Formula; Case; Theory; Remark; Isotropic hyperfine interaction with the ²⁹Si nucleus [MHz]; ²⁹Si anisotropic hyperfine parameter b (with A∥ = a + 2b) [MHz]
diamond cubic Si; Mn_i-B_Si, charge +1, spin 5/2, about C3v symmetry, nucleus: Si with 4 Si at 2.35 to 2.36 Å, 4.84 Å from the atom with the most spin, mean of 3 alike; PBEsol on HSE06 geometries; the isotropic part lacks core polarization; -2.55; -0.92